Calculations on Ga₃Au₄La (P4/mmm) with r²SCAN yield a formation energy of -0.51 eV/atom. Calculations on AlY₃ (Immm) with r²SCAN yield an average QTAIM charge of Al of -2.18 e. Calculations on ZnCu₅Ge (C2/c) with r²SCAN yield an unscreened free-electron (Drude) plasma energy of 6.44 eV, a lowest principal unscreened plasma frequency of 6.04 eV, a lowest bulk plasmon energy of 14.82 eV, a Q_LSP (−ε′/ε″) at 633 nm of 0.84, a solar absorptance αs (opaque) of 28 % and a VLT (10 nm film) of 31 %. With r2SCAN+rVV10, we obtain for PaK₃Ge₂Te₆ (C2/m) an occupied Ge 4s band center relative to the valence band maximum of -6.53 eV, a 4p orbital population per Ge atom (occupied states) of 2.0, a 5s orbital population per Te atom (occupied states) of 1.7, an occupied Te 5s band center relative to the valence band maximum of -10.27 eV, a 5p orbital population per Te atom (occupied states) of 4.5 and an occupied Te 5p band center relative to the valence band maximum of -1.67 eV. Calculations on Rh₂Zr₃Sc₂ (C2/m) with r²SCAN yield a ρλ along the worst axis of 23.7 ×10⁻¹⁶ Ω m². Calculations on ordered Ta₂Ga₀.₅Al₀.₅ (P4/mcc) with r²SCAN yield an elastic shear modulus of 124 GPa, an E of 307 GPa, a transverse contraction ratio of 0.24, a D_calc of 13.4 g cm⁻³, a modulus of hydrostatic compression of 197 GPa and an A^U of 0.29. Calculations on Ga₂InMg (P4/mmm) with r²SCAN yield a calculated E_gap of 0.00 eV. Calculations on Al₈Cr₄Tb (I4/mmm) with r²SCAN yield a K0 of 98 GPa. With r²SCAN, we obtain for Ni₄LaSb₂ (P4₂/mnm) an unscreened plasma frequency of 2.92 eV, a root-mean-square Fermi velocity of 2.66 ×10⁵ m/s, a resistivity–mean free path product (ρλ) of 16.2 ×10⁻¹⁶ Ω m², a lowest Drude plasma frequency of 2.77 eV, a maximum Drude plasma frequency of 3.20 eV and a figure of merit ρλ along the optimal transport axis of 14.4 ×10⁻¹⁶ Ω m². With r²SCAN, we obtain for DyCrB4 (Pbam) a ρλ along the worst axis of 274 ×10⁻¹⁶ Ω m². Calculations on C4H18B12 (C2/c) with r2SCAN+rVV10 yield a conduction-band effective mass of 8.40 m_e. Calculations on Li₄P₂O₈·4H₂O (P2₁/c) with r2SCAN + spin-orbit coupling yield a spin splitting ΔEVB of 0.00 meV, a valence-band linear Rashba/Dresselhaus spin-splitting coefficient of 0.00 eV Å, a conduction-band spin splitting Δc of 0.00 meV and a CB spin-splitting coefficient α of 0.00 eV Å.